DFT results

formula; case; functional; remark; result
Si; pair made of interstitial oxygen and interstitial oxygen (Oᵢ–Oᵢ), charge 0, Cs symmetry, local vibrational mode: the highest of 4, an asymmetric Si-O-Si stretch; RPBE at r²SCAN's lattice; -; ω_harm (64-site cell, 1 k-point) 987 cm^-1
α-cristobalite SiO2(101) with 4.9 single silanols per nm²; "band of the Si-O stretch of OH bonded to Si (mixed with the motion of the slab's own bonds; one mode per cell) at the reacting site after the step O-HfCl3* + NH3 → O-HfCl2(NH2)* + HCl (earlier: HfCl4 binds at O-H and loses Cl as HCl), 1.6 nm² cell"; r²SCAN+rVV10; "such values missed their lab check in r2SCAN+rVV10; the product may have lower forms"; "harmonic frequency 971 cm^-1; harmonic freq. (deuterated, H → D) 968 cm^-1"